First-principles data

Q: What does DFT-r2SCAN give for Si-doped Σ11 (113)[1-10] symmetric tilt grain boundary in bcc Mo (one solute per 0.99 nm² of boundary area) (remark: not checked against measurements)?
A: The segregation energy to the free surface, referenced to a substitutional solute in bulk Mo, without solute migration to another surface site after cleavage (negative favours segregation) is -1.65 eV.